DFT results

With HSE06 ΔSCF on r²SCAN+rVV10 geometries, we obtain for a surface O atom (bonded to 2 H and Ta; donating an H bond to O; 2.3 Å below the adsorbate-free surface's top heavy atom) beside the adsorbed product of the step O-H* + O-TaCl4* → (O)2TaCl3* + HCl (earlier: TaCl5 binds at O-H and loses Cl as HCl) on OH-terminated amorphous Ta2O5 (4.7 OH nm⁻²) (adsorbate coverage of 0.79 per nm²) (remark: its lab check passed, but had no case like this; one small patch, and a learned potential made the glass; the surface is metastable, as it has a lower form; the product may have lower forms) an O 1s binding energy (referenced to the vacuum level of the adsorbate-free surface, calibrated to one measured line) of 538.80 eV and an O 1s relative binding energy (substrate line set to zero) of 3.48 eV.
Calculations on a surface O atom (bonded to 2 Al, and to Si of the adsorbate; level with the adsorbate-free surface's top heavy atom; one of 2 alike) beside the adsorbed product of the step O-H* + O-SiH3* → (O)2SiH2* + H2 (earlier: SiH3(NiPr2) binds at O-H and loses NiPr2 as HNiPr2) on hydroxylated α-Al2O3(0001), with 15.3 bridging OH per nm² (coverage 0.73 per nm²) with HSE06 ΔSCF on r²SCAN+rVV10 geometries (remark: its lab check passed, but had no case like this; the product may have lower forms) yield an O 1s binding energy (referenced to the vacuum level of the adsorbate-free surface, calibrated to one measured line) of 534.95 eV and an O 1s relative binding energy (substrate line set to zero) of 0.79 eV.
With PBEsol ΔSCF on r²SCAN+rVV10 geometries, we obtain for a surface O atom (bonded to Zn, and to Si of the adsorbate; 1.3 Å above the adsorbate-free surface's top heavy atom) beside the adsorbed product of the step SiH3* → SiH2* + H* (earlier: SiH3(NiPr2) dissociates at its bond to NiPr2) on clean (10-10) surface of wurtzite ZnO (adsorbate coverage of 0.75 per nm²) (remark: its lab check passed, but had no case like this; the product may have lower forms) an O 1s binding energy (referenced to the vacuum level of the adsorbate-free surface, calibrated to one measured line) of 535.49 eV and an O 1s relative binding energy (substrate line set to zero) of -0.13 eV.
Calculations on an O atom (bonded to C, and to 2 Mo of the surface; one of 2 alike) of intact adsorbed dicobalt hexacarbonyl tert-butylacetylene on bare Mo(110) (coverage 0.65 per nm²) with PBEsol ΔSCF on r²SCAN+rVV10 geometries (remark: its lab check passed, but had no case like this; partly dissociated, with a bond stretched by over 18%) yield an O 1s BE (vs. EF, one-point calibration to experiment) of 531.48 eV.
With r²SCAN ΔSCF on r²SCAN+rVV10 geometries, we obtain for a surface O atom (bonded to H and 2 La; accepting an H bond from O; 0.1 Å below the adsorbate-free surface's top heavy atom) beside reacted SiH2I2 (split into H2ISi (on O) and I (on La)) on hydroxylated hexagonal La2O3(0001), with 10.0 OH per nm² (coverage 0.83 per nm²) (remark: its lab check passed, but had no case like this; one of several forms of this termination; the surface is metastable, as it has a lower form; other products may be lower; a little less sure, as it converged slowly) an O 1s binding energy (referenced to the vacuum level of the adsorbate-free surface, calibrated to one measured line) of 534.44 eV.
With HSE06 ΔSCF on r²SCAN+rVV10 geometries, we obtain for a surface O atom (bonded to H and Ga, and to Ti of the adsorbate; 0.4 Å below the adsorbate-free surface's top heavy atom; one of 2 alike) beside the adsorbed product of the step O-H* + TiCl4 → O-TiCl3* + HCl on hydroxylated β-Ga2O3(010), with 5.8 terminal OH and 5.8 bridging OH per nm² (coverage 0.73 per nm²) (remark: its lab check passed, but had no case like this; the product may have lower forms) an O 1s binding energy (referenced to the vacuum level of the adsorbate-free surface, calibrated to one measured line) of 537.40 eV and an O 1s relative binding energy (substrate line set to zero) of 1.64 eV.
With PBEsol ΔSCF on r²SCAN+rVV10 geometries, we obtain for a surface O atom (bonded to H, and to C of the adsorbate; donating an H bond to F; 2.4 Å above the adsorbate-free surface's top heavy atom) beside reacted CF2 (split into CHFO (with OH from the slab, with no bond to the surface) and F (on Mg)) on hydroxylated MgO(111) substrate with 13.1 × 10¹⁴ bridging OH groups/cm² (adsorbate coverage of 1.09 per nm²) (remark: its lab check passed, but had no case like this; other products may be lower; less sure, as electrons probably drifted into a level that the hole pulls down) an O 1s binding energy (referenced to the vacuum level of the adsorbate-free surface, calibrated to one measured line) of 537.79 eV and an O 1s relative binding energy (substrate line set to zero) of 5.43 eV.
Calculations on an O atom (in ClHOTi; bonded to H and Ti; accepting an H bond from O, donating an H bond to O) of the adsorbed product of the step (O)2TiCl2* + H2O → (O)2TiCl(OH)* + HCl (earlier: TiCl4 binds at O-H and loses Cl as HCl, then the grafted group loses Cl as HCl to another O-H) on OH-terminated anatase TiO2(001) (4.7 terminal OH nm⁻²) (adsorbate coverage of 0.78 per nm²) with PBEsol ΔSCF on r²SCAN+rVV10 geometries (remark: its lab check passed, but had no case like this; the real surface's full reconstruction is left out; the product may have lower forms) yield an O 1s binding energy (referenced to the vacuum level of the adsorbate-free surface, calibrated to one measured line) of 536.84 eV and an O 1s relative binding energy (substrate line set to zero) of 1.16 eV.